{"formula": "rhombohedral Y₂CF", "sg": "#166", "xc": "r2SCAN", "density ρ [g/cm³]": 4.84, "decomposition energy (negative if stable) [meV atom⁻¹]": 10, "atomisation energy per atom [eV atom⁻¹]": 6.02, "N(E_F) [per eV per atom]": 0.28}
{"formula": "monoclinic BaGeP₂S₆", "sg": "#7", "xc": "r2SCAN, of the electrons alone, at long wavelengths", "linear birefringence": 0.299, "optical refractive index": 2.301}
{"formula": "orthorhombic TiOBr₂", "sg": "#44", "case": "gap: HSE06, wavelength: 589, thickness: 500", "xc": "r2SCAN with independent particles and HSE06's gap, at 589 nm", "index of refraction at λ = 589 nm (if hν is below the direct bandgap)": 2.30, "double refraction at 589 nm (if that is longer than the direct-gap wavelength)": 0.221}
{"formula": "Li2Hg2In", "sg": "I4mm", "xc": "PBE", "magnetic moment per atom [μ_B/atom]": 0.00}
{"formula": "hexagonal PdLuCa", "sg": "#189", "xc": "PBE", "mean atomic volume [Å³/atom]": 25.7}
{"formula": "Sc2CI2", "sg": "R-3m", "xc": "r2SCAN+rVV10, averaged at 300 K", "average effective mass of holes [m_0]": 0.65}
{"formula": "Li2PtGa", "sg": "F-43m", "xc": "r2SCAN", "room-temperature resistivity [μΩ cm]": 8.7}
{"formula": "orthorhombic SnZr₃", "sg": "#63", "xc": "r2SCAN", "decomposition energy (negative if stable) [meV atom⁻¹]": 25}